Calculated properties

* Y4Ga12Sn (Im-3m): r²SCAN reflectance (450 nm) 66 %, reflectance (550 nm) 71 %, reflectance (633 nm) 71 %, reflectance (650 nm) 71 %
* Y2CoSi2 (C2/m): r2SCAN + SOC magnetic anisotropy constant 0.21 MJ/m³, magnetic anisotropy energy 0.12 meV per magnetic atom, spin magnetisation 0.16 T
* Al₄ScTi₂ (I4/mmm, tetragonal): r²SCAN volume 17.5 Å³/atom
* CuPd₃ (Imm2, orthorhombic): r²SCAN interband ε2 (0.5 eV) 86, interband ε2 (0.75 eV) 52, interband ε2 (1 eV) 37, interband ε2 (1.25 eV) 29, interband ε2 (1.5 eV) 25, interband ε2 (2 eV) 20
* Ge₂SeTe (R3m, rhombohedral): r2SCAN+rVV10 band centre from the valence band top (filled shells, Te 5p) -3.78 eV, electrons per atom (filled shells, Se 4p) 4.3, band centre from the valence band top (filled shells, Se 4p) -3.54 eV
* KFeHfS3 (P21/m): r²SCAN energy above hull 23 meV/atom, cohesive energy 4.88 eV/atom, density 4.60 g/cm³, formation energy with spin-orbit coupling -1.418 eV/atom
* Al₃GaRu₄ (Pmmm, orthorhombic): r²SCAN states at the Fermi level per eV per atom of its element (Ru 4d) 1.36, states at the Fermi level per eV per atom of its element (Ga 4s) 0.009, states at the Fermi level per eV per atom of its element (Ga 4p) 0.14, states at the Fermi level per eV per atom of its element (Al 3p) 0.15
* Er₆Ni₂Sn (Immm, orthorhombic): r²SCAN volume 24.4 Å³/atom